First-principles data

## trigonal Zr2InTe3 (P-3m1)
PBE results
formation energy per atom: -0.59 eV/atom

## tetragonal HfTa3NbC5 (I4mm)
SevenNet-l3i5 (machine-learned potential) results
formation energy per atom: -0.70 eV/atom